{"formula": "W₂As₄Te₃Se", "sg": "Pm", "xc": "r2SCAN+rVV10", "ΔE_f [eV/atom]": -0.11}
{"formula": "Li₂Sr₂Ca₂Ge₂Te₄Se₃", "sg": "R3̄m", "xc": "r2SCAN+rVV10", "ΔE_f [eV/atom]": -1.40}
{"formula": "MgAl₂GeAs₄", "sg": "I4̄2m", "case": "temperature: 300", "xc": "Boltzmann equation in PET-MAD, on a structure that the potential relaxed and DFT didn't", "relative coherence contribution to the lattice thermal conductivity at 300 K (BTE, machine-learned potential) [%]": 0.29, "relative contribution of four-phonon processes to the scattering of heat-carrying modes at 300 K, from the Boltzmann transport equation with a machine-learned potential [%]": 9.8, "mean free path above which phonons carry half of the heat at 300 K (Boltzmann transport, machine-learned potential) [nm]": 357.7, "MLIP lattice thermal conductivity in the a direction at 300 K from the phonon BTE [W/(m·K)]": 28.97, "lattice contribution to the thermal conductivity along b at 300 K (Boltzmann transport, ML interatomic potential) [W/(m·K)]": 28.97, "κ_L along c at 300 K (MLIP-BTE) [W/(m·K)]": 27.53}
{"formula": "CrVO4-type InPO₄", "xc": "DFT-r2SCAN", "magnetic moment per atom [μB per atom]": 0.00}
{"formula": "Al4Si", "sg": "I4/m", "xc": "DFT-r2SCAN", "relative spread of the superconducting gap over the Fermi surface (r2SCAN, with any SOC correction) [%]": 33, "clean-limit London penetration depth (r2SCAN, with any spin-orbit correction) [nm]": 22, "ξ_0 (clean limit, r2SCAN + any SOC correction) [nm]": 211, "λ⟨ω²⟩ (r2SCAN, with any SOC correction) [meV²]": 454, "logarithmic moment ω_log of the Eliashberg spectral function at the r2SCAN level, after any spin-orbit correction [meV]": 21.7}
{"formula": "zircon-type YAsO₄", "sg": "I4₁/amd", "case": "temperature: 300, mass of: As, mass: 31.0", "xc": "Boltzmann equation in r2SCAN, with As's mass set to 31", "off-diagonal share of the phonon thermal conductivity at 300 K from r2SCAN Boltzmann transport with one atomic species assigned a different mass [%]": 2.77, "four-phonon scattering fraction for heat-carrying modes at 300 K from the Boltzmann transport equation with r2SCAN and an altered atomic mass for one element [%]": 7.3, "Λ_50 at 300 K (phonon BTE, r2SCAN, mass of one element changed) [nm]": 45.2, "lattice thermal conductivity along the a axis at 300 K from the Boltzmann transport equation in r2SCAN with the atomic mass of one element changed [W/(m·K)]": 11.83, "b-direction κ_ph at 300 K from the Peierls–Boltzmann equation at the r²SCAN level, with one element assigned a different atomic mass [W/(m·K)]": 11.83, "phonon thermal conductivity in the c direction at 300 K from the BTE with r2SCAN force constants and one element assigned a different mass [W/(m·K)]": 16.29}
{"formula": "Bi₂MnFeO₆", "sg": "P1", "xc": "DFT-HSE06", "calculated electronic band gap [eV]": 2.67}
{"formula": "Li₂Pd₂H₃", "sg": "Cmmm", "case": "(010) facet", "xc": "DFT-r2SCAN", "γ_surf [J m⁻²]": 0.74}
{"formula": "Mg₂W₃O₈", "sg": "Cm", "xc": "DFT-r2SCAN", "shear modulus [GPa]": 61, "Young's modulus (Y) [GPa]": 162}
{"formula": "ZrTiIr₂Sb₂", "sg": "P4̄m2", "xc": "DFT-HSE06", "ΔE_f [eV/atom]": -1.11}
{"formula": "Cs2Rb2Te3S3", "sg": "P1", "xc": "r2SCAN+rVV10", "volume per atom [Å^3/atom]": 36.1}
{"formula": "Ag₂CuTaTe₄", "sg": "P4̄2m", "case": "temperature: 300", "xc": "DFT-r2SCAN", "r2SCAN BTE lattice thermal conductivity along c at 300 K [W/(m·K)]": 3.19}
{"formula": "CoAlSi₆", "sg": "R3̄", "xc": "DFT-r2SCAN", "ΔE_f [eV/atom]": -0.01}
{"formula": "orthorhombic perovskite SrRhO₃", "case": "(210) facet", "xc": "DFT-r2SCAN", "γ_surf [J m⁻²]": 1.29}
{"formula": "Ba₄Y₃AgAl₄O₁₅", "sg": "P6₃mc", "xc": "DFT-HSE06", "calculated electronic band gap [eV]": 4.71}
{"formula": "Sr₂CeO₄", "sg": "Pbam", "xc": "DFT-r2SCAN", "shear modulus [GPa]": 50, "Young's modulus (Y) [GPa]": 129}
{"formula": "Ga₂Se₃", "sg": "Cmc2₁", "xc": "r2SCAN with independent particles and HSE06's gap", "difference in optical absorption threshold between polarizations [eV]": 0.96, "ion-clamped dielectric constant within the independent-particle approximation (IPA)": 7.50, "maximum theoretical power conversion efficiency (PCE) of a solar absorber layer 500 nm thick [%]": 23.8, "abs. coeff. (589 nm) [per μm]": 1.84, "experimental value": "Ga2Se3 (phase not stated): electronic permittivity 8.9"}
{"formula": "Y15Bi4Mg5AsSe15", "sg": "Pmm2", "xc": "r2SCAN+rVV10", "minimum plasma frequency over polarization directions [eV]": 0.81, "ω_p,mid/ω_p,max (principal values)": 0.97, "flat-surface absorptance averaged over the solar spectrum [%]": 58, "daylight transmittance at a film thickness of 200 nm [%]": 2, "localized surface plasmon resonance quality factor −ε_1/ε_2 at 555 nm": 0.00, "reflectance at 555 nm [%]": 20}
{"formula": "GaSbO₄", "sg": "P2₁/c", "xc": "DFT-HSE06", "calculated minimum direct band gap [eV]": 3.10}
{"formula": "YZnSn", "sg": "P6₃/mmc", "case": "(0001) facet", "xc": "DFT-PBEsol", "electron work function [eV]": 2.40}
{"formula": "Sc₃InO₆", "sg": "R3", "case": "temperature: 900, carriers: electrons, doping: 19", "xc": "DFT-r2SCAN", "electron mobility μ_e at 900 K along the second-highest-mobility axis (AMSET) [cm² V⁻¹ s⁻¹]": 3, "fraction of electron scattering due to polar phonons in the pure crystal at 900 K [%]": 98, "intrinsic electron–polar-phonon scattering rate at 900 K [per ps]": 488.3, "μ_e (n = 10¹⁹ cm⁻³, 900 K, AMSET) [cm² V⁻¹ s⁻¹]": 3, "electrical conductivity σ calculated with AMSET for 10¹⁹ cm⁻³ electron doping at 900 K [S/cm]": 4, "n-type PF_max at 900 K (AMSET, best axis) [μW/(cm K²)]": 3.2}
{"formula": "delafossite AgAlO2", "sg": "R-3m", "xc": "HSE06 with spin-orbit coupling where it matters, averaged at 300 K, over all directions", "average hole effective mass (HSE06) [mₑ]": 1.25}
{"formula": "Si₃N₄", "sg": "P3", "xc": "G0W0 from r2SCAN", "calculated minimum direct gap minus fundamental gap from G0W0, excluding exciton binding [eV]": 0.00}
{"formula": "Tc₂Os₃C", "sg": "P3̄m1", "case": "(011̄1) facet", "xc": "DFT-r2SCAN", "γ_surf [J m⁻²]": 3.59}